Crystal	Method	Remark	E_TS − E_IS, with the adsorbed reactant as initial state [eV]	Transition-state energy referenced to the vapour-phase reactant [eV]
decomposition of surface-bound SiF3CH3 to surface-bound SiF2CH3 and fluorine adatom on Ir(111)	rev-vdW-DF2	this method missed its lab check	1.11	0.81